Crystal & System & Theory & Remark & Result \\
\hline
polar orthorhombic (Pca21) ZrO2 with Ce on 18.8% of the cation sites & stress-free, one quasi-random Zr26Ce6O64 cell & DFT (LDA) & - & tr(ε^S)/3 (static, relative) 32.1; clamped static relative permittivity along a (long axis) 24.2; static dielectric tensor component ε_22 at constant strain 30.2; κ along the polar axis c (static, fixed strain) 41.7 \\
tetragonal (P42/nmc) ZrO2 co-doped with Y on 12.5% and Ti on 6.25% of the cation sites, with compensating vacancies on 3.12% of the O sites & stress-free, one quasi-random Zr26Y4Ti2O62 cell & DFT-PBEsol & the same calculation in r2SCAN+rVV10 missed its lab check; the tetragonal cell is distorted, and is tetragonal only on average; the cell is held, and may deform if free & tr(ε^S)/3 (static, relative) 35.9; smallest principal static relative permittivity, strain-clamped 30.4; intermediate principal component of the static permittivity tensor (clamped) 36.2; maximum principal value of the clamped static dielectric tensor (constant strain) 41.2 \\
P21/c HfO2 with 3.12% of the cations replaced by Ba and 6.25% by Nb & stress-free, one quasi-random Hf29Nb2BaO64 cell & DFT-HSE06 & - & tr(ε^S)/3 (static, relative) 19.4; smallest principal static relative permittivity, strain-clamped 15.6; intermediate principal component of the static permittivity tensor (clamped) 20.3; maximum principal value of the clamped static dielectric tensor (constant strain) 22.2 \\
monoclinic (P21/c) HfO2 with Al on 3.12% of the cation sites and F on 1.56% of the anion sites & stress-free, one quasi-random Hf31AlO63F cell & DFT-PBEsol & - & tr(ε^S)/3 (static, relative) 18.0; smallest principal static relative permittivity, strain-clamped 14.9; intermediate principal component of the static permittivity tensor (clamped) 18.8; maximum principal value of the clamped static dielectric tensor (constant strain) 20.3 \\
polar orthorhombic ZrO2 (space group 29) with cation-site Pb at 3.12% and compensating O vacancies on 1.56% of the O sublattice & stress-free, one quasi-random Zr31PbO63 cell & DFT-r2SCAN & - & tr(ε^S)/3 (static, relative) 26.3; clamped static relative permittivity along a (long axis) 22.5; static dielectric tensor component ε_22 at constant strain 27.7; κ along the polar axis c (static, fixed strain) 28.8 \\
HfO2 (polar orthorhombic, Pca2_1) co-doped with Gd on 6.25% and Ti on 3.12% of cation sites, with charge-compensating vacancies on 1.56% of the O sublattice & stress-free, one quasi-random Hf29Gd2TiO63 cell & DFT-PBEsol & - & tr(ε^S)/3 (static, relative) 23.9; clamped static relative permittivity along a (long axis) 20.5; static dielectric tensor component ε_22 at constant strain 25.4; κ along the polar axis c (static, fixed strain) 25.9 \\
La/Mo co-doped tetragonal HfO2 (P42/nmc) with 6.25% La and 3.12% Mo on the cation sites & stress-free, one quasi-random Hf29La2MoO64 cell & DFT-PBEsol & the same calculation in r2SCAN+rVV10 missed its lab check; the tetragonal cell is distorted, and is tetragonal only on average & tr(ε^S)/3 (static, relative) 37.3; smallest principal static relative permittivity, strain-clamped 24.4; intermediate principal component of the static permittivity tensor (clamped) 38.1; maximum principal value of the clamped static dielectric tensor (constant strain) 49.5 \\
tetragonal (P42/nmc) phase of HfO2 doped with Y on 6.25% of cation sites, with 1.56% of the O sites vacant for charge compensation & clamped to the polar phase's (111) plane at -3% biaxial strain, in its own lowest orientation, one quasi-random Hf30Y2O63 cell & DFT (LDA) & the same calculation in r2SCAN+rVV10 missed its lab check; the tetragonal cell is distorted, and is tetragonal only on average & tr(ε^S)/3 (static, relative) 23.6; strain-clamped static relative permittivity normal to the film, c axis at about 55° to the normal 25.1; smallest principal static relative permittivity, strain-clamped 16.7; intermediate principal component of the static permittivity tensor (clamped) 24.9; maximum principal value of the clamped static dielectric tensor (constant strain) 29.1 \\
polar orthorhombic ZrO2 (space group 29) with cation-site Sc at 12.5% and compensating O vacancies on 3.12% of the O sublattice & stress-free, one quasi-random Zr28Sc4O62 cell & r²SCAN+rVV10 & the polar phase is strongly distorted & tr(ε^S)/3 (static, relative) 32.4; clamped static relative permittivity along a (long axis) 21.3; static dielectric tensor component ε_22 at constant strain 27.2; κ along the polar axis c (static, fixed strain) 48.8 \\
polar orthorhombic (Pca21) HfO2 with Sc on 6.25% of the cation sites and compensating vacancies on 1.56% of the O sites & (001) film at -3% biaxial strain, one quasi-random Hf30Sc2O63 cell & DFT (LDA) & not checked against measurements & tr(ε^S)/3 (static, relative) 19.5; out-of-plane static dielectric constant at fixed strain 21.0; orientationally averaged ε_∞ 5.16; clamped static relative permittivity along a (long axis) 17.2; static dielectric tensor component ε_22 at constant strain 20.3; κ along the polar axis c (static, fixed strain) 21.0 \\
ZrO2 (polar orthorhombic, Pca2_1) co-doped with Al on 3.12% and Sc on 3.12% of cation sites, with charge-compensating vacancies on 1.56% of the O sublattice & stress-free, one quasi-random Zr30AlScO63 cell & DFT-PBEsol & - & tr(ε^S)/3 (static, relative) 27.3; clamped static relative permittivity along a (long axis) 23.3; static dielectric tensor component ε_22 at constant strain 28.1; κ along the polar axis c (static, fixed strain) 30.6 \\
Lu/Ta co-doped tetragonal ZrO2 (P42/nmc) with 12.5% Lu and 12.5% Ta on the cation sites & stress-free, one quasi-random Zr24Lu4Ta4O64 cell & DFT (LDA) & the same calculation in r2SCAN+rVV10 missed its lab check & tr(ε^S)/3 (static, relative) 35.7; smallest principal static relative permittivity, strain-clamped 25.0; intermediate principal component of the static permittivity tensor (clamped) 38.9; maximum principal value of the clamped static dielectric tensor (constant strain) 43.2 \\
monoclinic Hf0.5Zr0.5O2, space group P21/c, doped with strontium (3.12% of cation sites) and containing 1.56% compensating oxygen vacancies & clamped to the polar phase's (111) plane at +3% biaxial strain, in its own lowest orientation, one quasi-random Zr16Hf15SrO63 cell & r²SCAN+rVV10 & not checked against measurements & tr(ε^S)/3 (static, relative) 19.9; out-of-plane static dielectric constant (constant strain, long axis ~55° and twofold axis ~55° from the film normal, normal inside the obtuse angle) 20.5; orientationally averaged ε_∞ 4.80; smallest principal static relative permittivity, strain-clamped 16.5; intermediate principal component of the static permittivity tensor (clamped) 20.9; maximum principal value of the clamped static dielectric tensor (constant strain) 22.3 \\
rutile TiO2 supercell (16 formula units) containing 1 oxygen vacancy and 2 Dy substituting for Ti & lowest arrangement found, stress-free, space group P1, the ideal rutile cell's axes a ≤ b, single domain at 0 K and fixed strain & DFT (LDA) & the same calculation in r2SCAN+rVV10 missed its lab check; the rutile cell is partly reconstructed; the rutile cell can't hold a distortion that may lower it; the cell is polar, so this may be a frozen ferroelectric's response; undoped rutile TiO2 comes out much too soft & average static dielectric constant 96.0; static dielectric constant along a 64.1; static permittivity ε_b 56.9; c-axis static κ 167 \\
Hf0.5Zr0.5O2, tetragonal, S.G. P42/nmc, 6.25% of cation sites occupied by Ce & clamped to the polar phase's (001) plane at -2% biaxial strain, in its own lowest orientation, one quasi-random Hf15Zr15Ce2O64 cell & DFT-r2SCAN & the same calculation in r2SCAN+rVV10 missed its lab check & tr(ε^S)/3 (static, relative) 46.9; ε_⊥ at constant strain (4-fold axis in-plane) 64.6; smallest principal static relative permittivity, strain-clamped 19.3; intermediate principal component of the static permittivity tensor (clamped) 56.6; maximum principal value of the clamped static dielectric tensor (constant strain) 64.8 \\
tetragonal (P42/nmc) phase of Hf0.5Zr0.5O2 doped with Zn on 9.38% of cation sites, with 4.69% of the O sites vacant for charge compensation & stress-free, one quasi-random Zr15Hf14Zn3O61 cell & DFT (LDA) & the same calculation in r2SCAN+rVV10 missed its lab check; the tetragonal cell is distorted, and is tetragonal only on average & tr(ε^S)/3 (static, relative) 25.5; smallest principal static relative permittivity, strain-clamped 24.7; intermediate principal component of the static permittivity tensor (clamped) 24.7; maximum principal value of the clamped static dielectric tensor (constant strain) 27.2 \\
polar orthorhombic Hf0.5Zr0.5O2 (space group 29) with cation-site Sr at 6.25% and compensating O vacancies on 3.12% of the O sublattice & (111) film at +2% biaxial strain, one quasi-random Hf15Zr15Sr2O62 cell & DFT (LDA) & not checked against measurements; linear only in small fields & tr(ε^S)/3 (static, relative) 28.2; out-of-plane static dielectric constant at fixed strain 30.3; clamped static relative permittivity along a (long axis) 24.8; static dielectric tensor component ε_22 at constant strain 27.1; κ along the polar axis c (static, fixed strain) 32.7 \\
monoclinic (P21/c) HfO2 with Mo on 12.5% of the cation sites and compensating vacancies on 6.25% of the cation sites & stress-free, one quasi-random Hf26Mo4O64 cell & DFT-r2SCAN & - & tr(ε^S)/3 (static, relative) 19.6; smallest principal static relative permittivity, strain-clamped 16.0; intermediate principal component of the static permittivity tensor (clamped) 21.1; maximum principal value of the clamped static dielectric tensor (constant strain) 21.8 \\
ZrO2, tetragonal, S.G. P42/nmc, 12.5% of cation sites occupied by Sn & stress-free, one quasi-random Zr28Sn4O64 cell & r²SCAN+rVV10 & this method missed its lab check; functionals disagree widely & tr(ε^S)/3 (static, relative) 61.5; smallest principal static relative permittivity, strain-clamped 18.1; intermediate principal component of the static permittivity tensor (clamped) 63.7; maximum principal value of the clamped static dielectric tensor (constant strain) 102.8 \\
perovskite BaTiO3 & (001) film at +3% biaxial strain, space group Amm2, pseudocubic axes a ≤ b, single domain at 0 K and fixed strain & DFT-PBEsol & the same calculation in r2SCAN+rVV10 missed its lab check; the cell is polar, so this may be a frozen ferroelectric's response & average static dielectric constant 43.0; out-of-plane static dielectric constant 76.1; static dielectric constant along a 26.4; static permittivity ε_b 26.4; c-axis static κ 76.1 \\
monoclinic (P21/c) HfO2 with Gd on 12.5% of the cation sites and Nb on 12.5% of the cation sites & stress-free, one quasi-random Hf24Gd4Nb4O64 cell & DFT-r2SCAN & - & tr(ε^S)/3 (static, relative) 20.0; smallest principal static relative permittivity, strain-clamped 16.0; intermediate principal component of the static permittivity tensor (clamped) 20.8; maximum principal value of the clamped static dielectric tensor (constant strain) 23.1 \\
monoclinic Hf0.5Zr0.5O2, space group P21/c, doped with scandium (12.5% of cation sites) and containing 3.12% compensating oxygen vacancies & stress-free, one quasi-random Hf14Zr14Sc4O62 cell & DFT-HSE06 & - & tr(ε^S)/3 (static, relative) 17.6; smallest principal static relative permittivity, strain-clamped 15.3; intermediate principal component of the static permittivity tensor (clamped) 18.3; maximum principal value of the clamped static dielectric tensor (constant strain) 19.1 \\
polar orthorhombic HfO2 (space group 29) with cation-site Sc at 12.5% and compensating O vacancies on 3.12% of the O sublattice & stress-free, one quasi-random Hf28Sc4O62 cell & DFT-PBEsol & - & tr(ε^S)/3 (static, relative) 22.5; clamped static relative permittivity along a (long axis) 20.3; static dielectric tensor component ε_22 at constant strain 23.0; κ along the polar axis c (static, fixed strain) 24.2 \\
monoclinic HfO2 (P21/c) alloyed with Ti at 6.25% of the metal sites & clamped to the polar phase's (111) plane at -3% biaxial strain, in its own lowest orientation, one quasi-random Hf30Ti2O64 cell & r²SCAN+rVV10 & not checked against measurements; the monoclinic phase is strongly distorted & tr(ε^S)/3 (static, relative) 21.2; ε_zz(0) at fixed strain, z along the film normal, long axis ≈55° and twofold axis ≈55° from z, z within its acute angle 19.5; orientationally averaged ε_∞ 4.68; smallest principal static relative permittivity, strain-clamped 14.9; intermediate principal component of the static permittivity tensor (clamped) 20.0; maximum principal value of the clamped static dielectric tensor (constant strain) 28.7 \\